Computed values

At the HSE06 level, a (0001)-oriented hexagonal VPt3 surface in P63/mmc (4.5 Å film) shows a magnetic moment of 0.5 μB per atom. At the BEEF-vdW level, tetragonal TiPd2 in I4/mmm shows a DOS within ~0.4 eV of EF of 0.652 states/eV per atom. At the HSE03 level, KCaBrI2 in P21/m shows a calculated band gap of 4.8 eV. According to PBEsol, a Sb-on-Te substitution in tetragonal Ag5PO4Te in P4/nmm (1 in 4) has a substitution energy of 0.4 eV. According to PBEsol, a (11-20)-oriented hexagonal Ir3Co surface in P-6m2 (8.1 Å film) has a work function φ of 5.0 eV. According to PBEsol, the (100) surface of NbWGe2Si2 in C2/m (12.2 Å film) has an E_surf of 2.0 J/m2. According to r2SCAN+D3(BJ)-ATM, Ti10B5CSi4 in Pm (remark: doubtful: it includes the strain energy of another functional's geometry) has a heat of formation of -0.6 eV atom⁻¹. At the r2SCAN+rVV10 level, a (10-10)-oriented hexagonal Zr3PtNi2Zn3 surface in P-62m (12.0 Å film) shows a calculated band gap of 0.0 eV. At the r2SCAN+rVV10 level, the (010) surface of Cu2AsSe2S in Cmc21 (11.0 Å film) shows a calculated band gap of 0.0 eV. At the optB88-vdW level, a neutral Y vacancy defect (14-fold site) in tetragonal MgY4Rh5 in P4/mmm (40-atom cell) shows a DOS within ~0.4 eV of EF of 0.480 states/eV per atom. At the r2SCAN level, the (10-10) surface of Sr3AuIn3Ge2 in P-62m (6.5 Å film) shows a nearest-neighbor distance averaged over all atoms of 2.974 angstrom, an extent of the slab's atomic coordinates along the surface normal of 5.617 angstrom and a closest atom–atom distance of 2.801 angstrom. Experiment gives undoped PbO2 (β, P42/mnm) an optical gap of 1.7 eV. According to HSE06, a Si-on-Pb substitution in beta-lead dioxide in P42/mnm (1 in 8) has a calculated maximum gap around the Fermi energy of 0.529 eV and a calculated highest occupied to lowest unoccupied eigenvalue gap of 0.529 eV. According to r2SCAN+D3(BJ), HfSnS4 in Pmc21 has a hole effective mass mh* harmonically averaged over directions of 0.806 m_0. According to PET-OMat-S (machine-learned potential), a P-on-Te substitution (site 1 of 2) in rhombohedral Y8GeAs3Te4 in R-3m (1 in 8) has a substitution energy of 0.0 eV. According to PET-MAD-S 1.6 (machine-learned potential), a C-on-N substitution (next to 1 Mo and 5 Ta) in monoclinic Ta3MoN4 in P2/m (1 in 16) has a substitution energy of 1.0 eV. At the vdW-DF-cx level, an Al-on-In substitution in D019 Ni3In (1 in 6) shows a DOS within ~0.4 eV of EF of 1.190 states/eV per atom, a spin polarization around the Fermi energy of -16.20 % and a maximum local spin moment of 0.155 μ_B. At the HSE06 level, tetragonal Mg3Y4Ga in P4/mmm shows a DOS within ~0.4 eV of EF of 0.677 states/eV per atom. At the PBEsol level, a (11-20)-oriented rhombohedral V3Mo2 surface in R-3m (8.5 Å film) shows a work function φ of 4.7 eV. According to r2SCAN, orthorhombic FeCo4PtNi6 in Immm has a DOS within ~0.4 eV of EF of 0.824 states/eV per atom, a spin polarization around the Fermi energy of -66.59 %, a maximum local spin moment of 3.082 μ_B and an E_mix (ref. FePt5Ni6 and FeCo5Ni6, both Immm) of 6.894 meV atom⁻¹. At the r2SCAN level, orthorhombic Ba5GaSi2 in Fmmm shows a DOS within ~0.4 eV of EF of 0.836 states/eV per atom. According to PBEsol, monoclinic Pd3Ni7 in C2/m (remark: without LO-TO splitting) has a highest-frequency Γ mode without LO–TO splitting of 275 cm⁻¹. According to HSEsol, orthorhombic lead palladium oxide in Imma (remark: doubtful: the average over energy may be far from the value at the Fermi level itself, and can even change the other way) has a DOS within ~0.4 eV of EF of 0.004 states/eV per atom. According to PBEsol, the (0001) surface of CsNa2Bi in P-3m1 (11.4 Å film) has an EA of 1.5 eV. According to vdW-DF-cx, cubic Nb6WAl in Pm-3 has a DOS within ~0.4 eV of EF of 0.845 states/eV per atom. According to HSE06, Sn substituting for As (site 3 of 3) in Ga2AlAs3 in Cc (1 in 24) has a calculated maximum gap around the Fermi energy of 1.267 eV and a calculated highest occupied to lowest unoccupied eigenvalue gap of 0.000 eV. At the r2SCAN level, a Sb-on-Se substitution in tetragonal Zn4SSeTe2 in I-4 (1 in 4) (remark: doubtful) shows a total spin magnetic moment of the cell of 0.334 μ_B and a maximum local spin moment of 0.085 μ_B. According to HSE06, a neutral Ni antisite on the Rh site in tetragonal Rh4Ni in I4/m (30-atom cell) has a DOS within ~0.4 eV of EF of 1.047 states/eV per atom. At the r2SCAN+rVV10 level, monoclinic Ru2Ir3Co2 in C2/m shows a DOS within ~0.2 eV of EF of 0.991 states/eV per atom, a spin polarization around the Fermi energy of -15.52 % and a maximum local spin moment of 1.960 μ_B. At the r2SCAN level, a neutral Zn antisite on the Y site in tetragonal Y2Pt3ZnGa4 in P-4m2 (30-atom cell) shows a DOS within ~0.4 eV of EF of 0.447 states/eV per atom. At the r2SCAN0 level, CdHg3Se4 in I-42m shows a calculated maximum gap around the Fermi energy of 0.968 eV and a calculated highest occupied to lowest unoccupied eigenvalue gap of 0.968 eV. At the vdW-DF2 level, Si substituting for S (site 3 of 4) in 6R-TaS2 in R3m (1 in 16) (remark: doubtful: this method may have relaxed the cell to another structure than the given one) shows a substitution energy of 3.0 eV. According to HSE06, a (11-20)-oriented hexagonal YbHgSn surface in P63mc (9.6 Å film) has a calculated band gap of 0.0 eV.